Calculations on a nearest-neighbor v_B–S_N pair in zinc-blende BN (global-minimum configuration found for each charge state) with DD-r2SCAN (remark: not checked against measurements) yield a relaxation volume in charge state -2 with the Fermi level at the valence band maximum of 9.1 Å^3, a relaxation volume in charge state -2 with the Fermi level at the conduction band minimum of 7.9 Å^3, a slope of defect formation energy vs. (001) biaxial tensile strain, charge state -2, Fermi level at VBM of -367 meV/%, a dE_f/dε for uniaxial stress ∥ [110] (ε > 0 in tension, q = -2, E_F = E_VBM, min. over orientations) of -241 meV/% and a maximum strain derivative of the defect formation energy over orientations, uniaxial tension along [110], charge state -2, Fermi level at the VBM of -129 meV/%. Calculations on Sb_Ni in Ni with DFT (PBEsol) (remark: the same calculation in RPBE missed its lab check) yield a relaxation volume of 8.2 Å^3, a biaxial strain coefficient of the formation energy, (111) plane, tensile strain positive of -165 meV/% and a strain coefficient of the formation energy for uniaxial stress along [100], tension positive of -32 meV/%.